We ran rMGGAC on tetragonal ZrSnO4 in P-42_1m, tetragonal (superlattice period 2 + 2) and found that its computed E_gap is 3.71 eV.
We ran GAM on orthorhombic BeZn2Te3 in Imm2, orthorhombic and found that its computed E_gap is 1.52 eV.
As measured, unstrained Y2BiO2 (I4/mmm) has a band gap of 0 eV (a metal, no gap). We ran PBEsol on tetragonal Y2BiO2 in I4/mmm, tetragonal (+1.5% [100] uniaxial strain) and found that its computed E_gap is 0.00 eV.
We ran HSE06 on cubic ordered Ta0.75Nb0.25CoGe in P-43m, cubic (+1% [110] uniaxial strain) and found that its computed E_gap is 1.71 eV.